Simulation summary

Hg2SeTe in P3m1, (11-20) surface, 4.4 Å film by DFT (LDA) -> surface energy per unit area 0.2 J m-2